Simulation summary

At the r²SCAN level, Ti migration along the fcc Ir Σ11 (113)[11̄0] symmetric tilt GB (remark: this method missed its lab check) shows a segregation energy from the energetically most favorable site in bulk iridium (negative if exothermic) of 0.01 eV.